Calculated properties

TaRu2 in P-6m2, #187; GGA-PBEsol; density: 14.36 g/cm³; mean distance to the nearest neighbour: 2.679 Å; lattice constant a: 2.774 Å; lattice constant c: 13.29 Å; mean distance from the Ta site to its 12 nearest neighbours: 2.785 Å
NbS2IBr in P-1, #2; DFT-LDA (remark: doubtful: it includes the strain energy of another functional's geometry); energy of formation: -1.1 eV/atom